{"formula": "adsorbed ScBr on Al/Sc-terminated Al3Sc(111)", "xc": "rev-vdW-DF2", "shortest interfacial Sc–Al bond, adsorbate Sc to surface Al [Å]": 2.73, "nearest-neighbor distance from adsorbate Sc to surface Sc [Å]": 3.48, "shortest interfacial Br–Sc bond, adsorbate Br to surface Sc [Å]": 2.85, "length of the Sc–Br bond in the adsorbed state [Å]": 2.55}